DFT results

1. non-crystalline In-Zn oxide of metal composition In:Zn = 1:1, In atom (bonded to 6 O; to 5 O without the defect; 2.89 Å from the defect) at interstitial H (charge +1; as a hydroxyl; nearest metals In at 2.6 Å, In at 2.7 Å, In at 2.7 Å, In at 2.8 Å and In at 2.9 Å): r2SCAN meta-GGA (remark: such values missed their lab check, which had only other elements; a learned potential made the glass; the sign means little, as η is near 1) quadrupole coupling C_Q of ¹¹⁵In -172 MHz, field-gradient asymmetry η 0.94
2. C-substituted InAlP2 (P-4m2, 6.25% of Al atoms replaced, dopant density 6.8×10²⁰ cm⁻³), ordered alloy, charge-neutral dopants repeated periodically, cell at the pristine-host r2SCAN lattice, dopant site symmetry m (Cs), spin-orbit omitted: LAK on r2SCAN geometries (remark: not checked against measurements; another form is close in energy, and other methods may prefer it; other states lie between the host-like edges) calculated change in the band gap on doping (between the host-like band edges) 0.001 eV
3. Mo(110)/w-Al0.67Sc0.33N(0001)/Mo(110) capacitor in short circuit, 8 cation planes thick, ordered alloy with zigzag chains of the rarer cation, at +2% biaxial strain, bcc Mo strained to fit the film, abrupt single-domain model: RPBE on r2SCAN+rVV10 geometries (remark: the same calculation in r2SCAN+rVV10 missed its lab check; the electrode is strained by up to 5.7%; includes any change in the interface's bonding) change in the electron barrier on polarization switching (pointing away from the electrode minus toward it) -0.23 eV
4. activated complex through which PH3 oxidatively adds to PtCl2(CO)2 in the gas phase to yield PtH(PH2)Cl2(CO)2, reaction path with spin multiplicity 1: ωB97X-D3(BJ) magnitude of the imaginary frequency 257 cm-1, total Hirshfeld charge on the first reactant's atoms -0.06 e
5. amorphous Al2O3 with 7.2 OH per nm², surface Al atom (bonded to 5 O, and to N of the adsorbate; 1.9 Å below the adsorbate-free surface's top heavy atom) beside intact adsorbed (3-aminopropyl)triethoxysilane, coverage 0.45 per nm²: HSE06 ΔSCF on r2SCAN+rVV10 geometries (remark: its lab check passed, but had no case like this; one small patch, and a learned potential made the glass; the surface is metastable, as it has a lower form) core-level Al 2p3/2 binding-energy shift (relative to the substrate's own line) 0.40 eV
6. Ni3Si (Pm-3m), dissolved Re, rich limits set by the pure elements or spontaneous vacancies, ignoring other compounds: RPBE on r2SCAN geometries (remark: not checked against measurements) equilibrium activation energy of diffusion as an interstitial, from its most stable site (Ni-rich) 5.02 eV, equilibrium activation energy of diffusion as an interstitial, from its most stable site (Si-rich) 4.59 eV
7. a-Si3N4 with 4.3 NH2/nm² and 4.3 NH/nm², etch step (*N)2(*NH)Si(NH2) + HF(g) + NH3(g) → (*N)(*NH)SiF(NH2) + *NH + NH3(g) (HF breaking the Si-N back bond (to *N), with NH3 as the proton's relay), at the Si atom initially coordinated to four N atoms at 1.71, 1.71, 1.81 and 1.85 Å, breaking the 1.81 Å bond, 1.16 nm² supercell: RPBE//r2SCAN+rVV10 (remark: r2SCAN+rVV10 missed its lab check on barriers; a lower path may exist; a proton is already shared or passed in the adsorbed state; its edge-sharing tetrahedra may be unusually reactive; one patch of a glass that a learned potential made; one site of one small amorphous model; the surface is metastable, as it has a lower form) activation barrier (from the adsorbed state) 2.22 eV
8. H_O-doped cubic SrTiO3 (Pm-3m) at 4.17% O-site occupancy (2.1×10^21 cm^-3), periodic neutral impurities, r2SCAN lattice of the undoped host, spin-orbit coupling neglected: HSE06 on r2SCAN geometries (remark: this method missed its lab check) Fermi level above the valence band edge 3.770 eV, optical effective mass of the electrons 0.874 m_e, unscreened plasma energy 1.82 eV
9. SiH3N(CH3)2 on EtCp-precovered (1.9 nm⁻²) Co/Si-terminated CoSi(100), in-plane cell area 1.56 nm²: rev-vdW-DF2 (remark: an adsorbed state may be short-lived; it may split as it lands) net Bader charge on the adsorbate -0.22 e, work function change on adsorption -0.20 eV, highest harmonic wavenumber of the adsorbate 3053 cm-1
10. 3C-CSi, B_Si-P_Si, 3C polytype, charge 0, Cs symmetry, local vibrational mode: the highest of 4, mostly of atoms other than the defect's P and B, in a phonon gap: PBEsol at r2SCAN's lattice (remark: its lab check passed, but had no case like this) harmonic wavenumber 712 cm-1
11. hydroxylated (001) surface of monoclinic ZrO2, with bridging OH at 7.5 nm⁻², etch step *Zr + *OH + HF(g) + NH3(g) → *Zr-F + H2O(g) + NH3(g) (HF turning OH into H2O, with NH3 as the proton's relay), simulation cell of 1.07 nm²: r2SCAN+rVV10 (remark: not checked against measurements; a better way to the gas may need less; a higher saddle may lie on the way; a lower path may exist; the saddle covers only a later part of the step) overall barrier (largest rise from any state to a later one, desorption included) 2.34 eV
12. W(110) slab with a p(2×1) array of O adatoms in threefold-coordinated hollows (½ monolayer), surface W atom (bonded to 2 O and 10 W, and to S of the adsorbate; 1.2 Å below the adsorbate-free surface's top heavy atom) beside the adsorbed product of the step H2S → SH* + H* (H2S dissociates at a bond to H), surface concentration Γ = 0.88 nm⁻²: RPBE ΔSCF on r2SCAN+rVV10 geometries (remark: its lab check passed, but had no case like this; the product may have lower forms) core-level W 4f7/2 binding energy (from the Fermi level, calibrated to one measured line) 31.73 eV, core-level W 4f7/2 binding-energy shift (relative to the substrate's own line) 0.34 eV
13. isolated slab with 6 metal-atom layers built from bulk P21/c Hf0.5Zr0.5O2 in the (001) orientation, planes alternating Hf and Zr, 2×1 in-plane supercell, unpassivated, 1 Ba substituting Hf plus 1 O vacancy per 53 Å² surface cell, dopants mid-film: LDA on r2SCAN+rVV10 geometries (remark: not checked against measurements) solution energy (taking up rock-salt BaO and giving off monoclinic HfO2) 1.228 eV per Ba
14. surface reaction Al(CH3)2Cl* → Al(CH3)2* + Cl* on the (110) face of NiAl with mixed Al–Ni termination and 2.4 preadsorbed OCH(CH3)CH2N(CH3)2 per nm², 1.64 nm² cell, dmap: 1-dimethylamino-2-propoxide: harmonic transition-state theory on RPBE//rev-vdW-DF2 (remark: the layer has a lower arrangement that the search missed; may be too fast, as any rise to the separated fragments isn't counted) log10 of the forward rate constant in s⁻¹ (200 °C) 10.0, log10 of the forward rate constant in s⁻¹ (300 °C) 10.5, log10 of the forward rate constant in s⁻¹ (400 °C) 10.8
15. Ca adatom on a free-standing 1T-PtS2 monolayer containing a single top-layer S vacancy: RPBE on r2SCAN+rVV10 geometries (remark: the same calculation in r2SCAN+rVV10 missed its lab check) binding energy (at its deepest site, against the free atom, positive if bound) 3.41 eV, energy relative to the free atom (at the transition state for passing through) -0.91 eV, energy relative to an adatom on the pristine sheet (at its deepest site) -1.34 eV, energy relative to an adatom on the pristine sheet (at the transition state for passing through) 1.16 eV
16. AlN (P63mc), N interstitial at a threading edge dislocation, Burgers vector 1/3⟨11-20⟩, line along [0001], glide plane (1-100), core structure: 4 ring, one defect per 10.0 Å of line: HSE06 on r2SCAN geometries (remark: not checked against measurements) most stable charge state (at the core, Fermi level at mid-gap) -1 e, most stable charge state (in the bulk, Fermi level at mid-gap) -1 e, transition level above the bulk valence band (+3/+2, at the core) 1.26 eV, transition level above the bulk valence band (+2/+1, at the core) 1.33 eV, transition level above the bulk valence band (+1/0, at the core) 1.57 eV, transition level above the bulk valence band (0/-1, at the core) 1.96 eV
17. Si (Fd-3m), Be substituting for Si at the 30° Shockley partial, Burgers vector 1/6⟨112⟩, line along ⟨110⟩, glide plane (111), core structure: glide set, with its core atoms paired along the line, one defect per 15.4 Å of line: r2SCAN meta-GGA (remark: this method missed its lab check) binding energy to the dislocation (positive if they attract, Fermi level 0.14 eV above the valence band) 0.70 eV, binding energy to the dislocation (positive if they attract, Fermi level 0.73 eV above the valence band) 0.20 eV
18. aqueous cleavage of the Si-Si bond of SiH2-Si on an edge of a ten-atom silicon cage capped with H, as on a (100) face (a cluster model of silicon), by HF2⁻ with NH4⁺, associative mechanism, 3 additional explicit waters, preformed etchant complex at 1 mol/L: ωB97M-V/C-PCM//B3LYP-D4 (remark: this method missed its lab check) Gibbs energy of the reactant complex relative to the separated reactants (25 °C) 37.6 kJ/mol, Gibbs energy of the first transition state relative to the separated reactants (Si-F forms and 2 H transfers, 25 °C) 85.1 kJ/mol, Gibbs energy of the first intermediate relative to the separated reactants (adduct, 25 °C) 69.1 kJ/mol, Gibbs energy of the second intermediate relative to the separated reactants (with the bond broken and a new group on the center, 25 °C) 100.2 kJ/mol, Gibbs energy of the third transition state relative to the separated reactants (H transfer, 25 °C) 104.9 kJ/mol, Gibbs energy of the product complex relative to the separated reactants (25 °C) -38.1 kJ/mol
19. monoclinic Ga2O3, Li_Ga-Si_Ga, defect charge 0, S = 1/2, Ga positions (4 × O, d_avg = 1.84 Å) and (4 × O, d_avg = 1.84 Å), ~C1 point symmetry: DD-PBE0 on HSE06 geometries net spin on all the Ga atoms -0.02 electrons, net spin on all the Li atoms 0.00 electrons, net spin on all the O atoms 1.02 electrons, net spin on all the Si atoms 0.00 electrons
20. amorphous In-Zn oxide (In:Zn = 1:5), Zn atom (bonded to 4 O; 3.68 Å from the defect) at an O vacancy holding one H (charge -1; as H on metal; the missing O was bonded to 2 In and 2 Zn; nearest metals Zn at 1.8 Å, Zn at 2.0 Å, In at 2.3 Å, In at 2.7 Å and Zn at 3.4 Å): HSE06 on r2SCAN geometries (remark: such values missed their lab check; a learned potential made the glass; it may ionize in a larger cell; metals trap two of the electrons, and in HSE06 such forms are almost never as stable as charge +1) quadrupole coupling C_Q of ⁶⁷Zn 21.4 MHz
21. the reaction SiBr2I* → SiBr2* + I* on Mo/Si-terminated tetragonal MoSi2(110): rev-vdW-DF2 (remark: this method missed its lab check; further bonds break past the saddle) activation barrier from the adsorbed reactant 0.15 eV
22. elementary step CH3NC(CH3)NCH* + O* → CH3NC(CH3)NC* + OH* on Co(0001): rev-vdW-DF2 C-H distance in the transition state (breaking bond) 1.40 Å, H-O distance in the transition state (forming bond) 1.29 Å, magnitude of the transition state's imaginary frequency (rigid slab) 1541 cm-1, net Bader charge on the adsorbate in the transition state -1.41 e, zero-point correction to the forward barrier -0.16 eV
23. reaction Al(EtCp)Cl2* → AlCl2* + (EtCp)* on Al/Ru-terminated RuAl(110): rev-vdW-DF2 Al-C distance in the transition state (breaking bond) 2.74 Å, magnitude of the transition state's imaginary frequency (rigid slab) 154 cm-1, net Bader charge on the adsorbate in the transition state -0.35 e, zero-point correction to the forward barrier -0.04 eV
24. non-crystalline In-Zn oxide of metal composition In:Zn = 1:3, Zn atom (neighbours O at 1.85, 1.90 and 1.94 Å; nearest metal Zn at 2.73 Å; 2.59 Å from the defect) at an O vacancy (charge +2; the missing O was bonded to 1 In and 3 Zn; nearest metals Zn at 2.3 Å, In at 2.3 Å, Zn at 2.6 Å, Zn at 2.7 Å and Zn at 2.7 Å): r2SCAN ΔSCF (remark: not checked against measurements; a learned potential made the glass; without the cell's charged background, about 0.2 eV higher per unit of positive charge) core-level Zn 2p binding-energy shift (relative to its element's mean in the defect-free film) 0.48 eV
25. amorphous In-Ga-Zn oxide (In:Ga:Zn = 3:2:1), O atom (bonded to 2 In and 1 Zn; 3.87 Å from the defect) at interstitial H (charge -1; as H on metal; nearest metals Zn at 1.8 Å, In at 1.9 Å, Ga at 2.6 Å, Ga at 3.0 Å and In at 3.0 Å): r2SCAN meta-GGA (remark: such values missed their lab check; a learned potential made the glass; usually not the lowest form at this charge; the sign means little, as η is near 1) quadrupole coupling C_Q of ¹⁷O -3.86 MHz, field-gradient asymmetry η 0.97
26. a-SiO2/a-InGaZnO4 stack (model 2), Si atom (bonded to 4 O at 1.59 to 1.68 Å; 2.8 Å from the defect's centre; 3.6 Å into the amorphous SiO2 from the interface) at an O vacancy (charge +2; 2.9 Å into the amorphous SiO2 from the interface) in a stack: HSE06 ΔSCF (remark: atoms' shifts narrowly missed their lab check; one small model of the interface; includes a wider rearrangement of the stack; atoms move off their sites; the frozen core made Si's shifts 12% too large in test molecules) core-level Si 2p binding-energy shift (relative to the same atom without the defect) 0.64 eV
27. conversion of adsorbed HCOOH to adsorbed COOH plus adsorbed hydrogen on Ir(111) covered beforehand by 1.9 hfac per nm², 1.61 nm² cell, hfac: hexafluoroacetylacetonate: r2SCAN+rVV10//rev-vdW-DF2 (remark: the same calculation in rev-vdW-DF2 missed its lab check on clean surfaces' barriers; the clean surface's cell may differ in width) energy of the transition state less that on the clean surface, both relative to the gas -0.04 eV
28. InP (F-43m), Fe substituting for In at the P core of a 90° Shockley partial, Burgers vector 1/6⟨112⟩, line along ⟨110⟩, glide plane (111), core structure: glide set, with the double-period reconstruction, one defect per 16.7 Å of line: HSE06 on r2SCAN geometries (remark: the same calculation in r2SCAN missed its lab check in Si; includes the potential of a charged line, which depends on the cell) binding energy to the dislocation (positive if they attract, charge -1) 0.56 eV
29. gas-phase ligand exchange Rh(Me-amd)(CO)2 + SiH2Cl2 → RhCl(CO)2 + SiH2ClN(C(CH3)(NCH3))(CH3), Me-amd: N,N'-dimethylacetamidinate: ωB97X-D3(BJ) reaction entropy at 298 K and 1 bar 19.9 J/(mol K), zero-point contribution to the reaction enthalpy 0.7 kJ/mol
30. rutile TiO2 (P42/mnm), vacancy of O, net spin 1 μB at charge +1 and 2 μB at charge 0: HSE06 hybrid DFT (remark: depends on the cell's size; such energies were too low in their lab check) vertical photoionization energy (electron release from charge 0) 1.16 eV
31. an S vacancy with added H near the interface of amorphous SiO2 on monolayer MoS2, 1.5 Å into the monolayer MoS2 from interface 1: HISS (remark: one site in one model; a broken-symmetry spin state; not checked against measurements) binding energy (positive if bound) relative to a free H atom (charge -1 before and after) 2.82 eV
32. SiH2I2 adsorbed on Si-terminated Mo3Si(110) precovered with 8.9 Cl per nm², 1.35 nm² cell: optB88-vdW//rev-vdW-DF2 (remark: the same calculation in rev-vdW-DF2 missed its lab check on clean surfaces; it may split as it lands) adsorption energy (negative if bound) -0.55 eV